{"formula": "ZrTe3", "sg": "#11", "xc": "r2SCAN+rVV10", "mean interband ε2 from 800 to 2500 nm": 15}